hexagonal germania, pair made of a F dopant on an O site and a F dopant on an O site (FO–FO), charge -1, spin 1/2, about C1 symmetry, nucleus: Ge with 3 O at 1.81 to 1.82 Å and 1 Ge at 2.67 Å, 2.67 Å from the atom with the most spin by HSE06 (remark: this charge is never the stable one) -> nuclear quadrupole coupling constant C_Q of ⁷³Ge 46.9 MHz, nuclear quadrupole coupling asymmetry η 0.25, atomic spin population (Voronoi partitioning) 0.288 electrons, N_s↑ − N_s↓ in the atom's PAW sphere 0.173 electrons, site-projected net spin of p character (PAW sphere) 0.069 electrons
β-gallium(III) oxide (C2/m, monoclinic), pair made of a Ge dopant on a Ga site and a C dopant on an O site (GeGa–CO), charge 0, spin 1/2, on the Ga site with 4 O at a mean 1.84 Å and the O site with 3 Ga at a mean 1.87 Å, about C1 symmetry, nucleus: Ge with 3 O at 1.79 to 1.81 Å and 1 C at 1.83 Å, part of the defect, 1.83 Å from the atom with the most spin by r2SCAN on HSE06 geometries -> nuclear quadrupole coupling constant C_Q of ⁷³Ge 63.1 MHz, atomic spin population (Voronoi partitioning) 0.018 electrons